FeMnP2Se6, nanosheet | HSE | net magnetization: 0.50 μ_B/atom
K2NiF4-type strontium orthotitanate, -1.5% biaxial strain in the (100) plane | r²SCAN (remark: doubtful) | lowest ω_opt(Γ) (< 0 if imaginary): 110.0 cm^-1